At the r²SCAN ΔSCF level, a Zn atom (neighbours O at 1.90, 1.97, 2.01 and 2.15 Å; nearest metal Zn at 2.70 Å; 2.72 Å from the defect) at an O vacancy (charge +2; the missing O was bonded to 4 Zn; nearest metals Zn at 1.7 Å, Zn at 2.4 Å, Zn at 2.7 Å, Zn at 2.9 Å and In at 3.1 Å) in amorphous In-Zn oxide (In:Zn = 1:5) (remark: not checked against measurements; a learned potential made the glass; includes a lasting rearrangement of the glass; without the cell's charged background, about 0.2 eV higher per unit of positive charge) shows a Zn 2p core-level binding energy shift relative to the Zn average in the defect-free film of 0.69 eV.
According to r²SCAN+rVV10, the band of the antisymmetric C-H stretch of CH3 bonded to N (the 2nd highest in wavenumber of 3 such; 2 modes per cell) at the reacting site after the step Hf(NMe2)4 → Hf(NMe2)3* + NMe2* on ruthenium(0001) carrying a quarter monolayer of oxygen in hcp hollows, (2×2) (simulation cell of 1.0 nm²) (remark: not checked against measurements; the product may have lower forms) has an I$_{IR}$ per cell (E ⊥ surface) of 11 km/mol.
At the r²SCAN+rVV10//rev-vdW-DF2 level, the reaction Ru(Me-amd)2(CO)2* → Ru(Me-amd)2(CO)* + CO* on Al-terminated RuAl(100) precovered with 1.9 CH3CH(CH2)CH3 per nm² (1.61 nm² cell, Me-amd: N,N'-dimethylacetamidinate) (remark: the same calculation in rev-vdW-DF2 missed its lab check on clean surfaces' barriers; the saddle has no imaginary mode on a rigid slab; DFT didn't follow the whole path) shows an activation barrier relative to the adsorbed reactant of 0.39 eV and a transition-state energy relative to the gas-phase reactant of -2.21 eV.
According to PBEsol on HSE06 geometries, an Ir interstitial (Ir$_{i}$) in wurtzite gallium mononitride (charge 0, spin 1/2, about Cs symmetry, nucleus: Ga with 4 N at 1.88 to 1.96 Å, 3.63 Å from the atom with the most spin, mean of 2 alike) (remark: the isotropic part lacks core polarization) has an A$_{iso}$(⁶⁹Ga) of 15.4 MHz and a dipolar hyperfine coupling T(⁶⁹Ga) (A∥ = A$_{iso}$ + 2T) of 3.68 MHz.
According to r²SCAN+rVV10, a bilayer of GaSe-type GaInS2 (S-In-Ga-S from the bottom) on SnSe2 sliding from AbC AbbA to AbC BccB stacking (stacking written from the bottom layer up, anion sites capitalized, lattice mismatch fully accommodated by strain) (remark: not checked against measurements) has an interlayer binding energy (in AbC AbbA stacking) of 15.43 meV/Å², an energy barrier to sliding out of AbC AbbA stacking of 15.04 meV per unit cell, an area-normalised sliding barrier out of AbC AbbA stacking of 1.229 meV Å⁻² and an interlayer sliding barrier for sliding away from AbC BccB stacking of 14.68 meV per unit cell.
According to ωB97M-V//r²SCAN+rVV10, the reaction O-AlMeCl* + H2O → O-AlCl(OH)* + CH4 (co-reactant's ligand exchange; following O-H* + AlMe2Cl → O-AlMeCl* + CH4; the grafted Al is bonded to one O and one OH of the surface) on hydroxylated ($\bar{1}$11) surface of monoclinic HfO$_2$, bearing 2.3 terminal and 2.3 bridging OH groups per square nanometre (surface supercell of 1.31 nm²) (remark: r2SCAN+rVV10 missed its lab check on barriers; a higher saddle may lie on the way; a lower path may exist; the barrier may be largely the molecule's release from another site) has an activation energy with respect to the adsorbed reactant of 1.97 eV, a saddle-point energy relative to the separated reactants of 0.54 eV and a reverse reaction barrier relative to the adsorbed product state of 2.24 eV.
At the LDA level, a bilayer of SnSSe (Se-Sn-S from the bottom) on SnSSe (S-Sn-Se from the bottom) midway between AbC AcB and AbC BaC stacking (stacking sequence read from the bottom up, capital letters denote anions) (remark: not checked against measurements) shows a total energy minus that of the AbC AcB-stacked structure of 26.17 meV per unit cell and a spacing of the atomic planes bounding the van der Waals gap of 2.998 Å.
According to ωB97M-V/SMD//B3LYP-D4, aqueous-phase silicon–nitrogen bond scission by two HF in silicon nitride modeled as the Si(NHSiH$_3$)F$_2$-NHSiH$_3$ cluster (associative mechanism, 3 additional explicit waters, preformed etchant complex at 1 mol/L) (remark: this method missed its lab check; the change with temperature is unreliable; ωB97M-V's Si-N barriers are far below those from measured etch rates) has a free energy of activation ΔG$_{act}$ (80 °C, max. rise from reactants or any prior minimum) of 52.9 kJ/mol and a log10(k$_{Eyring}$/s⁻¹) per bond at 80 °C with 1 mol/L pre-associated etchant of 5.0.
At the r²SCAN ΔSCF on HSE06 geometries level, a Hf atom (bonded to 6 O at 2.02 to 2.16 Å; 2.3 Å from the defect's centre; 6.5 Å into the orthorhombic Hf0.5Zr0.5O2 from the interface) at an O vacancy (charge +2; 5.9 Å into the orthorhombic Hf0.5Zr0.5O2 from the interface) in a stack of amorphous SiO$_2$ with an orthorhombic Hf$_{0.5}$Zr$_{0.5}$O$_2$(100) overlayer (remark: atoms' shifts narrowly missed their lab check; one small model of the interface; the alloy is an ordered stand-in; the frozen core made Hf's shifts 21% too large in test molecules) shows a XPS binding-energy shift of Hf 4f from the same atom's defect-free value of 0.28 eV.
According to r²SCAN on r²SCAN+rVV10 geometries, a C atom (in C2H6N; bonded to 3 H and N; one of 4 alike) of the adsorbed product of the step Hf(NMe2)3* → Hf(NMe2)2* + NMe2* (earlier: Hf(NMe2)4 dissociates at its bond to NMe2) on bare anatase TiO2(101) (coverage 0.86 per nm²) (remark: the product may have lower forms) has a Bader charge on C in the ground state of 0.28 e, a final-state partial charge on C from Bader analysis, including the charge of the core hole of -0.78 e, an adsorbate Bader electron gain in the core-hole state (overstates charge transfer) of 0.24 and an initial-state ΔBE(C 1s) range across like atoms (max − min) of 0.32 eV.
At the LDA on rescaled PBEsol geometries level, the [1$\bar{2}$10] step (for a miscut toward (10$\bar{1}$0)) on the (10$\bar{1}$1) surface of cobalt metal (space group P6$_3$/mmc) ((20$\bar{2}$1) vicinal slab, no reconstruction, step height 1 layer, terrace width 8.0 Å, short first interlayer spacing on the terrace, second-lowest-energy step-edge termination (PBEsol), minimum coordination number 6 at Co) (remark: the same calculation in r2SCAN+rVV10 missed its lab check; depends on the convention for the terraces' area, here their perpendicular projection) shows an E$_{step}$ per period along the step of 547 meV and a step line energy of 225.2 meV/Å.
At the PBEsol level, L12 Al$_3$Sc Σ5 (310)[001] STGB containing Co substituted for Sc (0.95 solutes per nm² of boundary) (remark: not checked against measurements) shows an energy of segregation from the same kind of site in bulk Al$_3$Sc to the most stable site (negative if bound) of -1.43 eV.
At the r²SCAN ΔSCF on r²SCAN+rVV10 geometries level, a surface In atom (bonded to 5 O, and to F of the adsorbate; 1.2 Å below the adsorbate-free surface's top heavy atom; one of 2 alike) beside reacted WF6 (split into F5W (on In and O) and F (on In)) on adsorbate-free In$_2$O$_3$(111) in the bixbyite structure (0.56 nm⁻² coverage) (remark: its lab check passed, but had no case like this; its calibration, in a metal, may not carry over; other products may be lower) shows a BE(In 3d5/2) relative to E$_{vac}$ of the surface prior to adsorption (single-line experimental calibration) of 449.59 eV.
At the transition-state theory with Eckart tunneling on ωB97M-V//ωB97X-D3(BJ) level, the gas-phase formation of Ta(CH$_3$O)$_4$(SiH$_3$) and SiH$_3$OCH$_3$ from Ta(CH$_3$O)$_5$ and Si$_2$H$_6$ by silylation (remark: not checked against measurements) shows a log10 of the bimolecular rate constant in cm³/(molecule·s) at 100 °C (high-pressure limit) of -27.1, a log10 of the bimolecular rate constant in cm³/(molecule·s) at 200 °C (high-pressure limit) of -24.7, a log10 of the bimolecular rate constant in cm³/(molecule·s) at 300 °C (high-pressure limit) of -23.1 and a log10 of the bimolecular rate constant in cm³/(molecule·s) at 400 °C (high-pressure limit) of -22.0.
At the HSE06-D3(BJ)//r²SCAN+rVV10 level, the reaction O-H* + HfCp(NMe2)3 → O-Hf(C5H5)(NMe2)2* + HNMe2 (first ligand exchange) on amorphous InGaZnO4 with 6.9 OH per nm² (1.16 nm² cell) (remark: one patch of a glass that a learned potential made) shows a computed E$_{gap}$ (thin slab, incl. surface states, before reaction) of 3.00 eV, a pre-reaction HOMO level of the slab relative to E$_{vac}$ of -6.69 eV, a position of the initial slab's lowest empty electronic state relative to E$_{vac}$ of -3.68 eV, a computed thin-slab E$_g$ at the TS including surface states of 1.56 eV, a computed electronic gap of the thin slab model with its surface states following the reaction and release of any volatile product of 2.20 eV and a vacuum-referenced highest occupied level of the reacted slab once any volatile product has desorbed of -5.56 eV.
At the HSE06 on r²SCAN geometries level, an O atom (bonded to 4 In; 3.56 Å from the defect) at an O vacancy holding one H (charge -1; as H on metal; the missing O was bonded to 3 In; nearest metals In at 1.8 Å, In at 2.1 Å, In at 2.4 Å, In at 3.4 Å and In at 3.6 Å) in amorphous In-Zn oxide (In:Zn = 5:1) (remark: such values missed their lab check; a learned potential made the glass; it may ionize in a larger cell; metals trap two of the electrons, and in HSE06 such forms are almost never as stable as charge +1; the sign means little, as η is near 1) shows a NQCC C_Q for ¹⁷O of 2.91 MHz.
At the ωB97M-V//ωB97X-D3(BJ) level, the gas-phase dissociative electron attachment e⁻ + Ru(NH2)(hfac)(CO)2 → Ru(hfac)(CO)2 + NH2⁻ (hfac: hexafluoroacetylacetonato) (remark: not checked against measurements) shows a 0 K thermochemical threshold energy of 1.45 eV.
According to r²SCAN + harmonic transition-state theory, H$_{i}$ diffusion in cobalt disilicide (space group Fm$\bar{3}$m) (over-barrier hopping only, P_H$_2$ = 1 bar, extrapolated from the dilute limit, compound precipitation ignored) (remark: not checked against measurements) has a log₁₀[Φ/(atoms m⁻¹ s⁻¹)] at 100 °C of 4.2, a log₁₀[Φ/(atoms m⁻¹ s⁻¹)] at 400 °C of 10.8 and a log₁₀[Φ/(atoms m⁻¹ s⁻¹)] at 800 °C of 13.9.
According to HISS + one-dimensional multiphonon theory with HSE06 coupling, the vacancy-H pair (V$_{Ga}$–H$_{i}$) in β-gallium sesquioxide (space group C2/m) (Ga sublattice position coordinated by 4 O atoms, mean separation 1.84 Å, total spin magnetization 1 μB (charge state -1), 0 μB (charge state -2), metastable state of the -1 defect) (remark: such values missed their lab check badly, and real capture can be far faster) has an electron-capture cross section of the -1 charge state at 300 K, direct multiphonon process of 4.1e-22 cm².
At the r²SCAN+rVV10 level, lanthanum-doped HfO$_2$, monoclinic P21/c polymorph, 12.5% cation-site substitution, 3.12% of O sites vacant as compensation (on a (001) polar-phase template at +2% epitaxial strain, in its own energetically favored orientation, one Hf$_{28}$La$_4$O$_{62}$ quasirandom configuration) shows a V/N$_{cation}$ of 35.77 Å3 and a mean in-plane stress (tensile positive) of 0.2 GPa.
According to RPBE at r²SCAN's lattice, the La-H pair (La$_{Zr}$–H$_{i}$) in ordered Hf$_{0.5}$Zr$_{0.5}$O$_2$ (space group Pc) (polar orthorhombic phase, Hf and Zr in alternate (001) planes, charge -2, C1 symmetry, local vibrational mode: the 2nd highest of 3) has a harmonic wavenumber for a supercell of 96 lattice sites with single-k-point sampling of 1193 cm⁻¹.
According to PBEsol, diffusion of the pair of substitutional C and a vacancy on Si sites in bulk C54 TiSi2 (remark: the same calculation in r2SCAN missed its lab check) has a migration barrier E$_m$ of 1.22 eV.
According to HSE06, the O-Si pair (O$_{As}$–Si$_{As}$) in zinc-blende gallium monoarsenide (space group F$\bar{4}$3m) (charge -1, spin 1/2, about C1 symmetry, nucleus: Ga with 4 As at 2.45 to 2.46 Å, 4.05 Å from the atom with the most spin, the lower in isotropic coupling's size of 2 such) (remark: this charge is never the stable one; the isotropic part lacks core polarization) has an A$_{iso}$(⁶⁹Ga) of 119 MHz and a dipolar hyperfine coupling T(⁶⁹Ga) (A∥ = A$_{iso}$ + 2T) of 5.74 MHz.
According to r²SCAN+rVV10, polar orthorhombic (Pca21) HfO2 with Lu on 6.25% of the cation sites and compensating vacancies on 1.56% of the O sites (clamped to the polar phase's (111) plane at +2% biaxial strain, in its own lowest orientation, one quasi-random Hf30Lu2O63 cell) has a V/N$_{cation}$ of 34.13 Å3 and a mean in-plane stress (tensile positive) of 6.7 GPa.